Calculated properties

manganese ruthenium telluride (MnRuTe) (F4̄3m, no. 216) was studied in r2SCAN, where its calculated electronic band gap equals 0.00 eV.
barium manganese tungsten oxide (Ba₂MnWO₈) (I4̄, no. 82) was studied in HSE06, where its calculated electronic band gap equals 1.91 eV.
Within G0W0 with spin-orbit coupling, Lu₁₄Si₁₄O₄₇ (P1, no. 1) is found to have a calculated electronic band gap of 4.17 eV.
Within HSE06, sodium mercury gallium selenide (NaHg₂GaSe₄) (I4̄, no. 82) is found to have a calculated electronic band gap of 1.17 eV.
lithium bismuth sulfide (LiBiS₂) (R3̄m, no. 166) was studied in r2SCAN+rVV10, where its calculated electronic band gap equals 1.71 eV.
LiIn₄Al₃As₆Te₂ (P4̄m2, no. 115) (start: r²SCAN) was studied in GW (G0W0@r2SCAN), where its calculated electronic band gap equals 1.70 eV.
Within HSE06, potassium iridium oxide (K₃IrO₅) (C2/m, no. 12) is found to have a calculated electronic band gap of 2.28 eV.
Within HSEsol, magnesium indium oxide (Mg₉In₂O₁₂) (C2/m, no. 12) is found to have a calculated electronic band gap of 5.08 eV.